Task: estimate the transition-state theory on RPBE//r²SCAN+rVV10 result for the reaction H* + H* → H2(g) (recombinative desorption) at two bonded surface atoms (Ga-H and N-H) on otherwise clean GaN(10-10), strained by +3.0% in its plane (1.40 nm² cell) (remark: r2SCAN+rVV10 missed its lab check on barriers).
Answer: base-10 logarithm of the barrier-crossing rate constant in s⁻¹ at 700 °C 2.0, base-10 logarithm of the barrier-crossing rate constant in s⁻¹ at 900 °C 4.0 and base-10 logarithm of the barrier-crossing rate constant in s⁻¹ at 1100 °C 5.4

Task: estimate the ωB97X-D3(BJ) result for gaseous RhI4 (name: rhodium tetraiodide).
Answer: center-to-ligand d_min(Rh–I) 2.455 angstrom, longest center-to-ligand Rh–I distance 2.492 angstrom, smallest angle subtended at rhodium by two bonded iodine atoms 96 degrees and widest I–Rh–I angle 144 degrees

Q: What does r²SCAN+rVV10 give for zinc-blende AlN co-doped with 4.17% Mg on the cation sublattice and 4.17% O on the anion sublattice (stress-free, one quasi-random Al46Mg2N46O2 cell) (remark: not checked against measurements)?
A: The total energy relative to the wurtzite structure is 50.5 meV per formula unit.

Q: What does r²SCAN + transition-state theory with a kT/h prefactor give for a regular Si-O bond near the interface of SiO2 on the polar faces of 4H-SiC (1.7 Å into the amorphous SiO2 from interface 1, the Si face, (0001), of 4H-SiC against SiO2, total charge 0, reaction: Si-O + H2 → Si-H + H-O) (remark: one path at one site in one model; not checked against measurements)?
A: The log10 of the zero-point-energy-corrected forward reaction frequency in Hz (s⁻¹) at 125 °C is -25.7, the log10 of the zero-point-energy-corrected forward reaction frequency in Hz (s⁻¹) at 400 °C is -9.7, the log10 k_r (s⁻¹, ZPE-corrected, T = 125 °C) is 0.0 and the log10 k_r (s⁻¹, ZPE-corrected, T = 400 °C) is 5.5.

Task: estimate the rev-vdW-DF2 result for C11b tungsten silicide.
Answer: top of the phonon spectrum, neglecting LO/TO splitting 447 cm-1, E_ZPE 0.050 eV per atom and vibrational contribution to the molar entropy at 298 K, per mole of formula units 67.0 J/(mol K)

Task: estimate the r²SCAN + SOC + Boltzmann transport with a constant mean free path result for SrMg (Pm-3m) (r2SCAN structure) (remark: the same calculation in r2SCAN missed its lab check).
Answer: single-band carrier concentration at 295 K from the absolute value of the mean R_H 5.88 ×10²² cm⁻³ and μ_H(295 K) per nm of mean free path 0.742 cm² V⁻¹ s⁻¹

Task: estimate the PBEsol at r²SCAN's lattice result for Zr_Si-H_i in α-quartz silicon(IV) oxide (P3_221) (charge +1, C1 symmetry).
Answer: H–O bond length at the defect 1.022 angstrom and H···O distance from the defect H atom to the nearest acceptor it points toward 1.746 angstrom

Q: What does PBEsol ΔSCF on r²SCAN+rVV10 geometries give for a Si atom (in C6H18N3Si; bonded to 3 N, and to O of the surface) of reacted SiH(NMe2)3 (split into C6H18N3Si (on O) and H (on Ga)) on amorphous InGaZnO4 with a surface OH density of 6.9 nm⁻² (coverage 0.86 per nm²) (remark: not checked against measurements; one small patch, and a learned potential made the glass; the surface is metastable, as it has a lower form; other products may be lower)?
A: The core-level Si 2p3/2 binding-energy shift (relative to Si bonded to H and 3 N in gaseous SiH(NMe2)3) is 0.18 eV.

Task: estimate the r²SCAN with HSE06 band edges result for interstitial N in MgAl2O4 spinel (Fd-3m) (in the growth that favours it most, with chemical potentials relative to the elements of -1.03 eV for N) (remark: a lower state may be missing; not checked against measurements).
Answer: formation energy (charge +2, Fermi level at VBM) 3.00 eV, formation energy (charge +1, Fermi level at VBM) 4.24 eV, formation energy (charge 0, Fermi level at VBM) 6.92 eV, formation energy (charge -1, Fermi level at VBM) 10.74 eV, formation energy (charge -2, Fermi level at VBM) 17.13 eV and formation energy with the Fermi level at midgap 6.92 eV

Task: estimate the DFT (r2SCAN) result for an O atom (bonded to 1 Ga and 3 Zn; 3.87 Å from the defect) at an O vacancy (charge +2; the missing O was bonded to 1 In, 1 Ga and 2 Zn; nearest metals Zn at 2.0 Å, Ga at 2.1 Å, In at 2.3 Å, Zn at 2.8 Å and Zn at 3.0 Å) in a-InGaZnO (In:Ga:Zn = 5:1:6) (remark: such values missed their lab check; a learned potential made the glass).
Answer: ¹⁷O quadrupolar coupling constant C_Q 4.05 MHz and η_Q 0.53

Q: What does DD-PBE0 give for an O vacancy in amorphous In-Ga oxide (In:Ga = 3:1) (180-atom sample no. 3, Fermi level at the conduction band minimum, against ½O2) (remark: a learned potential made the glass; not checked against measurements)?
A: The formation energy at the most stable site in charge state +2 is 2.32 eV and the formation energy at the most stable site in charge state 0 is 2.48 eV.

Q: What does ωB97M(2)//PBE0-D3(BJ) give for the gas-phase reaction W(CO)5(CNMe) → W(CO)5 + CNMe (CNMe: methyl isocyanide) (remark: this method missed its lab check)?
A: The bond dissociation enthalpy, ΔH_298 is 216.2 kJ/mol.

Q: What does r²SCAN+rVV10 give for tetragonal P42/nmc ZrO2 with Sr and Mo substituting 3.12% and 3.12% of the cations, respectively (stress-free, one quasi-random Zr30SrMoO64 cell)?
A: The V/N_cation is 33.96 Å3.

Task: estimate the scalar-relativistic Hartree-Fock result for a neutral K atom interacting with a neutral Ni atom in vacuum (lowest electronic state found, relative to the separate atoms) (remark: not checked against measurements).
Answer: interatomic potential at 1.1 Å 46.36 eV, interatomic potential at 1.2 Å 31.32 eV, interatomic potential at 1.3 Å 21.66 eV, interatomic potential at 1.4 Å 15.56 eV, interatomic potential at 1.5 Å 11.70 eV and interatomic potential at 1.6 Å 8.908 eV

Task: estimate the rev-vdW-DF2//r²SCAN+rVV10 result for the etch step *RhCl2 + *Cl → RhCl3(g) (the Rh is an adatom, and takes Cl from the terrace) on (111) surface of rhodium carrying 4.0 Cl per nm² on the terrace (0.99 nm² cell) (remark: not checked against measurements; its electronic state is in doubt; r2SCAN+rVV10's magnetism here may be an artefact; the open-shell product is less sure).
Answer: net reaction energy after product desorption 4.81 eV, product desorption energy 4.61 eV and product desorption energy, starting from its lowest-energy adsorption mode found 4.85 eV

Q: What does PBE0-D3(BJ)//ωB97X-D3(BJ) give for the gas-phase dissociation Mo(NtBu)2Br2 → Mo(NtBu)Br2 + NtBu (remark: not checked against measurements; the double hybrid and the other functionals disagree)?
A: The BDE at 0 K is 4.30 eV.

Q: What does dielectric-dependent range-separated hybrid r²SCAN give for interstitial Si inside the layer in free-standing monolayer 2H-WS2?
A: The equilibrium charge state at midgap is 0.00 e, the most positive stable charge state is 1 e and the most negative thermodynamically stable charge is -1 e.

Task: estimate the a collision-limit estimate on PBE0-D3(BJ) with Lindemann falloff result for the gas-phase reaction SiH3Cl → SiH3 + Cl (remark: not checked against measurements).
Answer: common logarithm of an upper bound to k in s⁻¹ at 300 °C, N2 bath gas at 100 Pa -25.9

Q: What does DFT (r2SCAN) give for a Zn atom (bonded to 4 O; 3.58 Å from the defect) at interstitial H (charge -1; as a hydroxyl; nearest metals Zn at 2.5 Å, Zn at 2.5 Å, In at 2.5 Å, Zn at 2.6 Å and Zn at 2.8 Å) in a-InZnO (In:Zn = 1:2) (remark: such values missed their lab check; a learned potential made the glass; metals trap two of the electrons, and in HSE06 such forms are almost never as stable as charge +1)?
A: The C_Q(⁶⁷Zn) is 36.9 MHz and the η_Q is 0.44.

Q: What does HSE06-D3(BJ)//r²SCAN+rVV10 give for the reaction Ge-H* + Ge2H6 → Ge-GeH2(GeH3)* + H2 on H-passivated Ge(100)-2×1 with each dimer atom bonded to one H (1.28 nm² cell) (remark: r2SCAN+rVV10 missed its lab check on barriers; a lower path may exist)?
A: The E_a from the adsorbed state is 1.77 eV and the apparent barrier (transition state vs. separated reactants) is 1.19 eV.

Q: What does DFT (LDA) give for perovskite-type GdScO3 ((001) film at -1% biaxial strain, space group P21/m, pseudocubic axes a ≤ b, single domain at 0 K and fixed strain) (remark: not checked against measurements)?
A: The lowest principal value of the static dielectric constant κ is 20.4, the intermediate principal value of the static permittivity tensor is 25.4 and the max. principal static k-value is 25.4.

Q: What does PW6B95-D3(BJ)//ωB97X-D3(BJ) give for an intermediate of the gas-phase oxidative addition Rh(EtCp) + SiH4 → RhH(EtCp)(SiH3) (triplet, with both the old and the new bonds) (remark: not checked against measurements)?
A: The H_rel (298 K, separated reactants as zero) is -110.4 kJ/mol.

Task: estimate the DFT (r2SCAN) result for CaAg2 (Imma) (r2SCAN structure, axes a < b < c).
Answer: ballistic conductance per unit area across the (001) plane 0.478 ×10¹⁵ S/m², ballistic conductance per unit area across the (100) plane 0.547 ×10¹⁵ S/m², ballistic conductance per unit area across the (010) plane 0.414 ×10¹⁵ S/m², ballistic conductance per unit area across the (110) plane 0.542 ×10¹⁵ S/m², ballistic conductance per unit area across the (101) plane 0.541 ×10¹⁵ S/m² and ballistic conductance per unit area across the (011) plane 0.444 ×10¹⁵ S/m²

Task: estimate the HISS result for a W_Hf center in ordered Hf0.5Zr0.5O2 (Pc) (net spin 0 μB at charge +2 and 1 μB at charge +1) (remark: such values missed their lab check).
Answer: emission FWHM at 0 K for electron capture in charge state +2 0.55 eV